First-principles data

Compound, Space group, Case, Functional, Remark, Result
hexagonal La2O3, P-3m1, "Si on La's site, net spin 1 μB at charge 0 and 0 μB at charge -1, in a metastable form at charge -1", DFT-HSE06, one charge is never the lowest (negative U); depends on the cell's size; the host also self-traps holes; such energies were too low in their lab check, vertical emission energy if radiative (hole capture at charge -1) 4.10 eV
wurtzite GaN, P6_3mc, "manganese–sulfur defect pair (Mn_Ga–S_N), ground-state structure at each charge state q", DFT-r2SCAN, not checked against measurements, "relaxation volume (charge +1, Fermi level at the valence band top) 13.6 Å³; relaxation volume (charge +1, Fermi level at the conduction band bottom) 19.3 Å³; slope of the formation energy with tensile biaxial strain in the (001) plane (charge +1, Fermi level at the valence band top) -287 meV/%; slope of the formation energy with tensile strain under uniaxial stress along [100] (charge +1, Fermi level at the valence band top, minimum over orientations) -144 meV/%; slope of the formation energy with tensile strain under uniaxial stress along [100] (charge +1, Fermi level at the valence band top, maximum over orientations) -73 meV/%"
GaP, F-43m, "struck P lattice atom, PKA coordinated by 4 Ga, 144-atom supercell, 0 K, recoil direction [1 0.08 0.09], 55° from the direction to a bonded neighbor, impact parameter 1.4 Å with the Ga atom 4.3 Å ahead, single trajectory, PKA energy 15.7 eV", r2SCAN molecular dynamics, -, kinetic energy of the struck atom (at 3.43 fs) 14.99 eV; kinetic energy of the struck atom (at 5.78 fs) 13.83 eV; kinetic energy of the struck atom (at 8.23 fs) 12.35 eV; kinetic energy of the struck atom (at 12.21 fs) 10.13 eV; kinetic energy of the struck atom (at 18.13 fs) 8.18 eV; kinetic energy of the struck atom (at 26.27 fs) 7.02 eV
amorphous SiO2 capacitor with Mo(110) electrodes and 1.8 excess O atoms per nm², -, added F atom (bonded to 2 Mo at 2.14 Å with an angle of 81°; 1.7 Å into the amorphous SiO2 from the electrode's outer plane) at interstitial F (1.7 Å into the amorphous SiO2 from the electrode's outer plane) in a stack, DFT-r2SCAN, "one small model of the interface; the stack has a lower, rebuilt form", Bader charge of F (ground state) -0.73 e; gain of electrons on the atom with a core hole (in the bands within about 1 eV of the Fermi level) -0.03
fluorinated (-111)-oriented slab of monoclinic ZrO2 with 18.0 × 10¹⁴ fluorine atoms per cm², -, "ligand transfer F* + AlCl(CH3)2 → Cl* + AlF(CH3)2, which hands Cl to a top Zr atom (originally bonded to 5 F and 3 O; already with 2 Cl in place of as many F), 1.33 nm^2 surface supercell", ωB97M-V//r2SCAN+rVV10, "not checked against measurements; the starting surface has a lower form; the surface is metastable, as it has a lower form", energy of the most strongly bound state found (relative to the separated reactants) -1.92 eV
bare rutile TiO2(110), -, "reaction Ti(dmae)* + Hdmae(g) → Ti(dmae)2* + H* (on O) (dmae = 2-dimethylaminoethoxide) at a top Ti atom (originally bonded to 5 O), 1.15 nm² cell", RPBE//r2SCAN+rVV10, not checked against measurements; a state may be metastable; crowded by its periodic images; sensitive to the slab's thickness, reaction energy of the ligand's uptake 1.41 eV
zincblende Zn0.67Mg0.33O with 16.7% Sr cation substitution, -, "relaxed lattice parameters and positions (zero stress), one Zn24Mg16Sr8O48 SQS, no configurational averaging", DFT-PBEsol, not checked against measurements, lattice constant a 4.695 Å
"In-Ga-Zn oxide (amorphous, 2:3:1 metal atomic ratio)", -, "O atom (of a hydroxyl; neighbours In at 2.09 Å (which has 6 O), Ga at 2.15 Å (5 O), In at 2.29 Å (6 O); H at 0.978 Å; 0.98 Å from the defect) at interstitial H (charge +1; as a hydroxyl; nearest metals Ga at 2.5 Å, In at 2.6 Å, Ga at 2.7 Å, In at 2.9 Å and Ga at 2.9 Å), spectrum broadened by 1 eV, photon energies calibrated using the experimental ZnO peak", r2SCAN with half a core hole, such values missed their lab check; a learned potential made the glass, onset of the O K-edge absorption (where the cross-section reaches 0.25 Mb) 533.77 eV; centroid of the O K-edge absorption (over 528 to 548 eV) 540.08 eV; peak energy of the O K-edge absorption (1st of 2 peaks) 535.2 eV; peak energy of the O K-edge absorption (2nd of 2 peaks) 540.5 eV
amorphous Ga-Zn oxide (Ga:Zn = 2:1), -, "O atom (bonded to 1 Ga and 2 Zn; 2.99 Å from the defect) at an O vacancy holding one H (charge +1; as H on metal; the missing O was bonded to 3 Ga; nearest metals Ga at 1.8 Å, Ga at 1.9 Å, Ga at 2.8 Å, Ga at 3.5 Å and Ga at 3.7 Å)", DFT-r2SCAN, "not checked against measurements; a learned potential made the glass; includes a lasting rearrangement of the glass; without the cell's charged background, about 0.2 eV higher per unit of positive charge; with the core hole its sign may differ", initial-state O 1s binding-energy shift (relative to its element's mean in the defect-free film) -0.48 eV; initial-state O 1s binding-energy shift (relative to the same atom without the defect) 0.04 eV
interstitial H in amorphous In-Sb oxide (In:Sb = 5:1), -, "charge +1, as a hydroxyl whose O is bonded to In at 2.09 Å, In at 2.24 Å, with the next O 1.62 Å from H", DFT-r2SCAN, a learned potential made the glass; this method's wavenumbers just missed their lab check, harmonic O-H stretch wavenumber 2916 cm-1; O-H bond length 1.005 Å; Bader charge of H 0.61 e
"Si0.5Ge0.5(100)-(2×1), with one H on each dimer atom", -, "band of the bend of SiH bonded to three Ge (mixed with the bend of SiH bonded to two Ge and Si; 2 modes per cell) at the reacting site before the step Si-H* + Hf(NMe2)4 → Si-Hf(NMe2)3* + HNMe2, 1.2 nm² cell", r2SCAN+rVV10, not checked against measurements; one random arrangement of the alloy, "infrared intensity (per cell, field normal to the surface) 0.0 km/mol"
amorphous In-Zn oxide (In:Zn = 1:2), -, "Zn atom (bonded to 4 O; to 5 O without the defect; 3.47 Å from the defect) at interstitial H (charge -1; as a hydroxyl; nearest metals Zn at 2.2 Å, Zn at 2.2 Å, Zn at 2.6 Å, In at 2.7 Å and In at 2.9 Å)", DFT-r2SCAN, "such values missed their lab check; a learned potential made the glass; it may ionize in a larger cell; metals trap two of the electrons, and in HSE06 such forms are almost never as stable as charge +1", quadrupole coupling C_Q of ⁶⁷Zn 15.0 MHz; field-gradient asymmetry η 0.47
C, Fd-3m, "As on C's site next to Be on C's site, charge 0, spin 1/2, about C3v symmetry, nucleus: C with 4 C at 1.52 to 1.55 Å, 2.71 Å from the atom with the most spin, mean of 3 alike", DFT-HSE06, -, principal ¹³C hyperfine value (smallest in size) 6.06 MHz; principal ¹³C hyperfine value (middle in size) 6.15 MHz; principal ¹³C hyperfine value (largest in size) 12.3 MHz; core-polarization part of the isotropic ¹³C hyperfine coupling -1.94 MHz
wurtzite ZnO, P63mc, "Ag on Zn's site next to In on Zn's site, charge +1, spin 1/2, about C1 symmetry, nucleus: Ag with 4 O at 2.06 to 2.38 Å, part of the defect and with the most spin", r2SCAN on HSE06 geometries, -, net spin on the atom (in its Voronoi cell) 0.373 electrons
gas-phase protolysis Ni(CH2CHCH2)Cp + HN(CH3)2 → Ni(N(CH3)2)Cp + CH3CHCH2, -, -, PBE0-D3(BJ)//ωB97X-D3(BJ), the same calculation in ωB97M-V missed its lab check on activation energies, "activation enthalpy at 298 K (from separated reactants, singlet path) 59.7 kJ/mol"
a-HfO2 with 6.7 surface OH sites per nm², -, "loss peak (mostly the O-H stretch of OH bonded to two Hf) in the infrared difference spectrum (after less before, reacting groups only, field normal to the surface, 20 cm-1 line width) of the step O-H* + HfCl4 → O-HfCl3* + HCl, supercell cross-section 1.2 nm²", r2SCAN+rVV10, "such values missed their lab check in r2SCAN+rVV10; one small patch, and a learned potential made the glass; the product may have lower forms", harmonic wavenumber 3816 cm-1
gas-phase ligand-exchange TS for TaH2I3 + AlH3 → TaH3I2 + AlH2I, -, reaction path with spin multiplicity 1, ωB97X-D3(BJ), -, magnitude of the imaginary frequency 167 cm-1; Ta-Al distance (additional bond between the two reactants) 2.84 Å; Ta-Al Mayer bond order (additional bond between the two reactants) 0.40; H-Al distance (additional bond between the two reactants) 1.84 Å; H-Al Mayer bond order (additional bond between the two reactants) 0.27; total Hirshfeld charge on the first reactant's atoms 0.06 e
"Pca2₁ HfO2:N (3.12% anion-site substitution, 1.56% of O sites vacant for charge compensation)", -, "in its most stable orientation for a coherent match to the (111) plane of the polar polymorph under -2% biaxial strain, Hf32O61N2 supercell", r2SCAN+rVV10, -, mean Bader charge of Hf 2.71 e; mean Bader charge of O -1.36 e; mean Bader charge of N -1.73 e
"aqueous conversion of [RuO2(H2PO4)(OH)(H2O)] (trigonal bipyramidal, singlet, ligand bound by 1 phosphoryl O, protonated at phosphoryl O ×2) to [RuO2(H2PO4)(OH)(H2O)] (trigonal bipyramidal, triplet, ligand bound by 1 phosphoryl O, protonated at phosphoryl O ×2)", -, "ligand, in any protonation state: phosphate", ωB97M-V/SMD//B3LYP-D4 with no outer waters, "not checked against measurements; a closed shell was kept, though an open one is lower", standard Gibbs energy change at 25 °C -4.5 kJ/mol
vitreous InGaZnO4, -, "reaction Ga-O + H2O → Ga-OH + H-O of one molecule with one Ga-O bond, at one 1.84 Å bond picked for a low transition state and for a low product, with the attacked Ga bonded to 4 O, and the leaving O to 2 Ga and 1 Zn at angles of 111° and 123° to the bond, before the molecule comes", r2SCAN+rVV10, a learned potential made the glass, Bader charge of the attacked Ga 1.89 e; Bader charge of the leaving O -1.30 e
Sn on W's site in amorphous Ru46W28N26, -, mean over sites, DFT-r2SCAN, not checked against measurements; a learned potential made the glass; only 2 sites gave a value, substitution energy (against bulk Sn and bulk W) 1.63 eV
ordered Mg0.5Zn0.5O, Pmc2_1, "iron incorporated on the zinc sublattice, chemically ordered alloy", DD-RSH-CAM, this method missed its lab check on levels, zero phonon line (hole capture at charge 0) 4.62 eV; relaxation energy (hole capture at charge 0) 1.30 eV; mean phonon energy (hole capture at charge 0) 71 meV; lower bound on the Huang Rhys factor (hole capture at charge 0) 18.2; classical barrier to nonradiative capture (hole capture at charge 0) 2.13 eV; emission peak if radiative (hole capture at charge 0) 3.32 eV
amorphous Ga-Zn oxide (Ga:Zn = 1:2), -, "Zn atom (bonded to 4 O; 3.21 Å from the defect) at an O vacancy (charge +2; the missing O was bonded to 4 Zn; nearest metals Zn at 2.4 Å, Zn at 2.5 Å, Zn at 2.7 Å, Zn at 2.8 Å and Zn at 3.2 Å)", HSE06 on r2SCAN geometries, "such values missed their lab check; a learned potential made the glass; the sign means little, as η is near 1", quadrupole coupling C_Q of ⁶⁷Zn -27.6 MHz
aqueous reaction CH3C(O)OOH + H12Si6 (SMILES [SiH2]1[SiH2][SiH2][SiH2][SiH2][SiH2]1) → CH3COOH + H12OSi6 (SMILES O1[SiH2][SiH2][SiH2][SiH2][SiH2][SiH2]1), -, "pure water as a continuum only, non-dissociated solutes at 1 mol/L", LC-ωPBE-D3(BJ)/SMD//B3LYP-D4, checked against only a few measurements, Gibbs energy of reaction at 25 °C -470.2 kJ/mol